Computed values

According to DFT-HSE06, Ga7InAsP7 (#6) (long dopant–dopant distance) (remark: doubtful: the cells may differ in a second way, such as a distortion that only some of them made, so their differences needn't come from the stated change) has an energy of the pair relative to the two isolated defects of 0.092 eV.